First-principles data

We ran r2SCAN on Sn(Sb) in Al2AsSb in R-3m (1/13 substitution) and found that its ΔE_sub is 0.32 eV. When In(Cu) in intermetallic Pt7Cu in Fm-3m (1/4 substitution) is calculated with r2SCAN (remark: doubtful), the ΔE_sub is -1.24 eV. We ran r2SCAN on In(Au) in intermetallic YAu2 in I4/mmm (1/18 substitution) and found that its ΔE_sub is 0.88 eV. When Zn(In) (site 1 of 4) in In2AlAs3 (indium aluminum arsenide) in P1 (1/12 substitution) is calculated with PET-OMAD-S (machine-learned potential), the ΔE_sub is 0.26 eV. When C(N) in anti-ReO3-type Na3N (1/8 substitution) is calculated with PBEsol, the ΔE_sub is 3.29 eV. We ran r²SCAN+rVV10 on In substituting for Si in Ti5Si3 in P63/mcm (1 in 12) and found that its ΔE_sub is 2.18 eV. We ran HSE06 on Zn(Ga) in intermetallic TaRuRhGa in I-4m2 (1/8 substitution) and found that its ΔE_sub is 0.39 eV. We ran HSE06 on Sc(Mg) (4-fold site) in Mg2SiO4 in Cmc21 (1/12 substitution) (remark: doubtful: it includes the strain energy of another functional's geometry) and found that its ΔE_sub is 0.67 eV. When Y(Sr) in intermetallic Ba5Sr4Ca4 in P-1 (1/8 substitution) is calculated with r²SCAN+SOC (remark: doubtful: it includes the strain energy of another functional's geometry), the ΔE_sub is 0.76 eV. We ran r2SCAN on Zr substituting for Nb (8-fold site) in Nb5W4 in I4/mmm (1 in 15) and found that its ΔE_sub is 0.58 eV. We ran r²SCAN+D3(BJ)-ATM+SOC on Al(Ge) in pyrochlore Lu2Ge2O7 (1/8 substitution) and found that its ΔE_sub is -1.45 eV. When Cu(Ag) in YAgAl4Ge2 (yttrium silver aluminum germanide) in R-3m (1/4 substitution) is calculated with PBEsol, the ΔE_sub is -0.59 eV.